Computed values

r2SCAN+rVV10 predicts that the reaction W-O + HF → W-F + H-O of one molecule with one W-O bond in WO3 (amorphous) (at one 1.69 Å bond picked as typical, with the attacked W bonded to 6 O, and the leaving O to 1 W, before the molecule comes) (remark: a learned potential made the glass; its cells are open ones, with large voids) has a Bader charge of the attacked W of 2.97 e and a Bader charge of the leaving O of -0.80 e.